DFT results

α-cristobalite SiO2(101) with 4.9 single silanols per nm², Cl atom (bonded to Al) of intact adsorbed AlCl3, coverage 0.61 per nm² by PBEsol ΔSCF on r2SCAN+rVV10 geometries (remark: not checked against measurements) => ΔBE(Cl 2p3/2) vs. Cl bonded to Al in AlCl3(g) -1.68 eV
oxygen vacancy near the a-Al2O3/a-In3GaZn2O8 interface, 0.4 Å from interface 2 in a-Al2O3, coordinated by 2 Al and 2 Zn by r2SCAN (remark: one site in one model; one charge is only metastable; a lower structure may be missing; the same calculation in HSE06 missed its lab check) => +2/+1 CTL referenced to the VBM of amorphous In3GaZn2O8 3.35 eV, +2/0 CTL referenced to the VBM of amorphous In3GaZn2O8 2.34 eV
gaseous TiCl3(OCH2CF3), name: trichloro(2,2,2-trifluoroethoxo)titanium by binary-encounter-Bethe (BEB) theory on Hartree-Fock orbitals with an ωB97M-V threshold (remark: not checked against measurements; Hartree-Fock's electronic state may differ from DFT's) => maximum total electron ionization cross section σ_max 18.5 Å², E(σ_max) for electron-impact ionization 89 eV
HCOO adsorbed on Mo(110) precovered with 5.3 Cl per nm², 1.12 nm² cell by rev-vdW-DF2 (remark: this method missed its lab check on clean surfaces; the layer rearranges into a higher form than its reference, and a lower one may exist) => energy of formation from H2O(g), CH4(g) and H2(g) 0.25 eV, adsorption energy difference from the bare surface (positive if weaker) 0.41 eV
polar orthorhombic (Pca21) HfO2, clamped to the polar phase's (011) plane at +3% biaxial strain, in its own lowest orientation by r2SCAN+rVV10 (remark: not checked against measurements) => total energy relative to the ferroelectric orthorhombic (Pca2_1) film 0.0 meV per formula unit
Si(100)-(2×1), with one H on each dimer atom, then modified (H replaced by F: 5.1 per nm²), recoil ejection of F from the surface, kick along the outward normal to the F atom, which has 1 F-Si bond to the surface and is outermost, 1.18 nm² cell at 0 K by RPBE on r2SCAN geometries (remark: the same calculation in r2SCAN missed its lab check on differences between elements' cohesive energies) => frozen-geometry removal energy E_rem of neutral F 5.52 eV
Cr(CO)6 adsorbed on bare TiN(100), coverage 0.86 per nm², intact by rev-vdW-DF2 => shortest C-Ti bond length between adsorbate and surface 2.14 angstrom
180° DW on (010) in o-Hf0.857La0.071Ta0.071O2 (Pca21), Pbca-type wall with reversal of the tetragonal pattern, polar layer facing polar layer, one random supercell of 168 sites by r2SCAN+rVV10 => average hafnium bond length within a domain 2.151 angstrom, average lanthanum bond length within a domain 2.422 angstrom, average tantalum bond length within a domain 2.074 angstrom, lav(Hf), domain wall 2.149 angstrom
tetragonal (P42/nmc) HfO2 with Gd on 12.5% of the cation sites and Nb on 12.5% of the cation sites, stress-free, one quasi-random Hf24Gd4Nb4O64 cell by r2SCAN+rVV10 => effective coordination of Gd atoms 7.8, average first-shell bond length of Gd 2.344 angstrom, effective coordination of Hf atoms 6.7, average first-shell bond length of Hf 2.140 angstrom, effective coordination of Nb atoms 4.3, average first-shell bond length of Nb 1.917 angstrom
bixbyite In2O3, diffusion of interstitial Co, path: the lowest for long-range travel, charge +2 by r2SCAN (remark: a rival form or path lies close; the supercell may bias an open shell's anisotropy; not checked against measurements) => strain derivative of the migration barrier for biaxial strain in the (001) plane (tensile positive), minimum over orientations -103 meV/%, rate of change of the diffusion barrier with equibiaxial tensile strain in the (001) plane, highest value over orientations -20 meV/%, lowest (signed) strain coefficient of the migration energy among orientations, under uniaxial tension along [110] -76 meV/%, highest change in migration barrier per unit tensile strain over all orientations, uniaxial stress along [110] 46 meV/%
polar o-Hf0.5Zr0.5O2 with 3.12% of the cations replaced by Ca and 1.56% of the O sites left vacant as compensation, (111) thin film, +2% epitaxial strain, one Zr16Hf15CaO63 SQS supercell, lowest unconstrained path found for ferroelectric switching of 32 f.u. by r2SCAN+rVV10 => VTS per cation 34.05 Å³, computed VBM–CBM gap (at the transition state) 4.41 eV
unsupported 5-cation-layer ZrO2 (-111) slab cleaved from the monoclinic P21/c phase, O → 2 F substitution, 2 per 44 Å² on each side by r2SCAN+rVV10 (remark: not checked against measurements) => average bond length of 3-fold coordinated O at the surface with the higher vacuum level 2.08 angstrom, mean QTAIM charge of O coordinated by 3 cations at the surface with the higher vacuum level -1.30 e, average bond length of 4-fold coordinated O at the surface with the higher vacuum level 2.22 angstrom, mean QTAIM charge of O coordinated by 4 cations at the surface with the higher vacuum level -1.36 e
SiH3(NiPr2)/H(1 ML, fcc)/Ru(0001), molecular adsorption, coverage 0.99 nm⁻² by rev-vdW-DF2 (remark: not checked against measurements) => adsorption energy E_ads (negative = exothermic) -0.56 eV
gas-phase dissociation WO(NMe2) → WO + NMe2 by CCSD(T)//ωB97X-D3(BJ) (remark: not checked against measurements; a ground state's spin is unsure) => dissociation energy at 0 K 3.45 eV
Lu-doped m-Hf0.5Zr0.5O2 (P21/c), 6.25 cat% Lu, with 1.56% compensating O vacancies, epitaxially strained to the (001) plane of the polar phase at +2% biaxial strain, in its own lowest-energy orientation, single Hf15Zr15Lu2O63 SQS by r2SCAN+rVV10 => average Z*_Born(Lu) 3.78 e, average Z*_Born(Hf) 5.14 e, average Z*_Born(Zr) 5.23 e, average Z*_Born(O) -2.59 e
added hydrogen atom in amorphous Ti35Al15N50, in one cell, at the most stable site, with nearby atoms Al 1.72, Al 1.87, Ti 2.24 Å away, without zero-point energy by RPBE on rescaled r2SCAN geometries (remark: not checked against measurements; a learned potential made the glass) => solution energy per atom at the most stable site relative to H2 gas -0.41 eV
α-Al2O3 (R-3c), H on O's site, charge -1, H relaxed off the site, like an interstitial beside a vacancy, no free-carrier scattering, 1e20 defects/cm³ by r2SCAN + T-matrix and Boltzmann transport (remark: this method missed its lab check on dopants that give free carriers; the defect's scattering is probably a little low) => mean phonon-defect scattering rate at 2 THz (force-constant perturbation only) 1.5 ns⁻¹, mean phonon-defect scattering rate at 3 THz (force-constant perturbation only) 13 ns⁻¹, mean phonon-defect scattering rate at 4 THz (force-constant perturbation only) 160 ns⁻¹, mean phonon-defect scattering rate at 6 THz (force-constant perturbation only) 210 ns⁻¹, mean phonon-defect scattering rate at 8 THz (force-constant perturbation only) 150 ns⁻¹, mean phonon-defect scattering rate at 12 THz (force-constant perturbation only) 150 ns⁻¹
MgO(100) (initially clean) + 8.5 HF(ads) per nm², A = 1.41 nm² per surface cell by r2SCAN+rVV10 (remark: a rebuilt layer, which a real surface needn't reach) => pre-modification mean Bader charge, lifted surface Mg bonded to 3 added F 1.74 e, Bader charge after modification (mean), lifted surface Mg bonded to 3 added F 1.77 e, average length on the unmodified surface of the back bonds to O that stay intact, for surface Mg later lifted and bonded to 3 added F 2.098 angstrom, average length of the remaining back bonds to O on the modified surface, for lifted surface Mg binding 3 added F 2.064 angstrom
clean W(110) surface, reaction Ru(tmm)(CO)3 → Ru(tmm)(CO)2* + CO* (Ru(tmm)(CO)3 = tricarbonyl(trimethylenemethane)ruthenium) at a full inhibitor layer of acetic acid (bound by AcOH → C2H3O2* + ½ H2; 7.4 per nm²), less one molecule per cell,, slab cell with a surface area of 1.48 nm² by r2SCAN+rVV10 (remark: not checked against measurements; a lower path may exist; an unconfirmed saddle; the inhibitors move aside, over an unknown barrier) => ΔETS (vs. separated reactants) 2.00 eV, transition-state energy relative to the adsorbed state 2.34 eV, transition-state energy difference between the inhibited and uninhibited surfaces (inhibited − uninhibited, each at its best site) 7.73 eV
amorphous MoO3 with an OH density of 4.1 nm⁻², as a model of native Mo oxide, reaction O-H* + HfI4 → O-HfI3* + HI, slab cell with a surface area of 1.46 nm² by r2SCAN+rVV10 (remark: not checked against measurements; a structure isn't fully relaxed; one patch of a glass that a learned potential made) => reaction energy between isolated reactants and isolated products -0.75 eV, energy required to desorb the gaseous product 0.46 eV
polar o-HfO2 with 12.5% of the cations replaced by Gd and 3.12% of the O sites left vacant as compensation, (111) film, in-plane biaxial strain +2%, a single quasi-random Hf28Gd4O62 configuration by PBEsol (remark: not checked against measurements) => tr(ε^S)/3 (static, relative) 28.9, low-frequency dielectric constant along the growth direction at constant strain 28.9, orientationally averaged ε∞ 5.00, low-frequency dielectric constant along [100], the long axis, at constant strain 22.5, strain-clamped static dielectric constant εbb 29.3, static dielectric tensor component ε33 at fixed strain, with 3 along the polar axis c 34.9
first transition state in the aqueous cleavage of the Si-O bond of SiF3-OSi(CH3)3 (a cluster model of a silylated oxide or low-k film) by HF, 3 further explicit waters, etchant at 1 mol/L, associative path; at this point: Si-F forms and 2 H transfers by ωB97M-V/SMD//B3LYP-D4 => Si(central)–O(leaving) Wiberg index 0.78, intrinsic atomic orbital (IAO) charge on the Si center 2.08 e, net atomic charge of the leaving O from IAO population analysis -0.99 e, Wiberg bond order of the Si–F bond being formed 0.19
hexagonal GaN, Au-on-Ga substitution (Au_{Ga}), lowest formation energy configuration for each q by HSE06 (remark: not checked against measurements) => transition level ε(0/-) measured from the VBM 1.57 eV, pressure coefficient of the (0/-1) transition level relative to the valence band maximum 5 meV/GPa, pressure coefficient of EC − ε(0/-1) 33 meV/GPa
single Ir atom on free-standing graphene with a V_C monovacancy, 4% biaxial tensile strain, at its landing site by r2SCAN+rVV10 (remark: this method missed its lab check) => distance from the sheet's mid-plane 0.98 angstrom
the reaction BOC(CH3)(CHC(CH3)(O))* → acac* + B* on Ir(111), acac: acetylacetonate by r2SCAN+rVV10//rev-vdW-DF2 (remark: not checked against measurements) => ΔE_rxn (species adsorbed separately) 0.89 eV
the aqueous equilibrium [Al(C3H2O4)(H2O)4]⁺ + C3H2O4²⁻ ⇌ [Al(C3H2O4)2(H2O)2]⁻ + 2 H2O, ligand, in any protonation state: malonate by r2SCAN-D4/SMD//B3LYP-D4 with no outer waters (remark: the same calculation in ωB97M-V/SMD missed its lab check; the method's mean absolute error on like measurements is 8.8 log units) => log₁₀ K_bind (25 °C) 19.6
a Si dangling bond (backed by one Ge, one O and one Si) near the interface of HfO2/SiO2 on Si0.75Ge0.25(001) strained to Si, 0.6 Å into the Si0.75Ge0.25 from interface 1, the upper (001) face of Si0.75Ge0.25 against SiO2, total charge 0, reaction: Si-H → H in one of that atom's back bonds by r2SCAN (remark: one path at one site in one model; the end is hardly a minimum; the same calculation in HSE06 missed its lab check) => reverse activation energy 0.02 eV, EFS − EIS 2.12 eV
nickel incorporated on the aluminum sublattice at the 35.4° asymmetric Σ27 boundary joining the (1 -4 1) and (-11 -4 5) faces of two CsCl-type NiAl grains, areal antisite concentration of 3.83 nm⁻², lowest-energy geometry obtained by LAK + Landauer transport (remark: the same calculation in r2SCAN missed its lab check on pure metals' clean boundaries) => specific resistance 0.901 fΩ m², mean probability of electron backscattering into the (1 -4 1) grain for incidence from that grain 47.1 %, mean probability of electron backscattering into the (-11 -4 5) grain for incidence from that grain 48.4 %, Landauer conductance per unit area 0.5303 ×10¹⁵ S/m²
polar orthorhombic (Pca21) HfO2 with Lu on 18.8% of the cation sites and compensating vacancies on 4.69% of the O sites, stress-free, one quasi-random Hf26Lu6O61 cell by HSE06 (remark: not checked against measurements; the polar phase is strongly distorted; a more distorted form of the stress-free polar phase is lower) => lattice parameter a 5.213 angstrom, cell length b 5.084 angstrom, lattice constant c 5.132 angstrom
IrSn2 (Fm-3m), r2SCAN structure by HSE06 + Boltzmann transport with a constant mean free path (remark: the same calculation in r2SCAN missed its lab check) => weak-field ordinary Hall coefficient at 295 K 3.18 ×10⁻¹⁰ m³/C
amorphous In-Ga mixed oxide with a molar In-to-Ga ratio of 1:5, O atom (bonded to 3 Ga; 3.83 Å from the defect) at interstitial H (charge -1; as a hydroxyl; nearest metals Ga at 2.4 Å, Ga at 2.7 Å, In at 2.7 Å, Ga at 2.9 Å and Ga at 3.6 Å) by r2SCAN (remark: such values missed their lab check; a learned potential made the glass; metals trap two of the electrons, and in HSE06 such forms are almost never as stable as charge +1; includes a lasting rearrangement of the glass) => ¹⁷O quadrupole coupling constant (C_Q) 5.61 MHz, EFG asymmetry parameter η 0.24
Hg2Na (P6/mmm), r2SCAN-optimized geometry by HSE06 (remark: the lattice has imaginary phonons at 295 K in one or more functionals) => Sharvin conductance per unit area through the (0001) plane 0.693 ×10¹⁵ S/m², Sharvin conductance per unit area through the (10-10) plane 0.527 ×10¹⁵ S/m², Sharvin conductance per unit area through the (11-20) plane 0.525 ×10¹⁵ S/m², Sharvin conductance per unit area through the (10-11) plane 0.615 ×10¹⁵ S/m²